Sr3PbZr4Se12 (space group #6)
functional: DFT-PBEsol
remark: doubtful: the cell and its end members may not have kept one structure
mixing energy relative to SrZrSe3 and PbZrSe3 in the Pnma structure: 8.163 meV/atom

SrPb3Zr4Se12 (space group #6)
functional: DFT-PBEsol
remark: doubtful: the cell and its end members may not have kept one structure
mixing energy relative to SrZrSe3 and PbZrSe3 in the Pnma structure: 11.29 meV/atom